Simulation summary

Within DFT-r2SCAN, an O atom (bonded to 3 In and 1 Zn; to 4 In and 1 Zn without the defect; 2.65 Å from the defect) at interstitial H (charge -1; as a hydroxyl; nearest metals Zn at 2.3 Å, In at 2.5 Å, In at 2.7 Å, In at 2.8 Å and In at 2.9 Å) in amorphous In-Zn-O with In:Zn = 2:1 (remark: such values missed their lab check; a learned potential made the glass; it may ionize in a larger cell; metals trap two of the electrons, and in HSE06 such forms are almost never as stable as charge +1) is found to have a quadrupole coupling C_Q of ¹⁷O of -2.10 MHz and a field-gradient asymmetry η of 0.63.
An O atom (bonded to 1 In, 1 Ga and 1 Zn at 1.80 to 2.16 Å) in a-InGaZnO (In:Ga:Zn = 1:4:1) (defect-free, quenched sample 6) was studied in HSE06 on r2SCAN geometries (remark: such values missed their lab check; a learned potential made the glass), where its quadrupole coupling C_Q of ¹⁷O equals 4.77 MHz.